Computed values

We ran RPBE on rescaled r²SCAN geometries on interstitial O paired with Ta substituting for Ru in ruthenium in P63/mmc, no. 194 (96-site supercell, 1.94 Å apart, sharing no host neighbours, O beside 3 Ru) (remark: not checked against measurements) and found that its E_bind (> 0 attractive, < 0 repulsive) is 0.560 eV.